formula, space group, case, method, remark, (+/3+) transition level above the valence band [eV]
ordered Mg0.75Cd0.25Te, #215, "interstitial arsenic atom, an ordered alloy", G0W0@r2SCAN + r2SCAN+rVV10 relaxation energies, "a lower state may be missing; the guest may have taken a host atom's site; spin-orbit coupling matters here, and is left out; an unsure finite-size correction; the host's gap may be too narrow; not converged with the cell's size; not checked against measurements", 0.68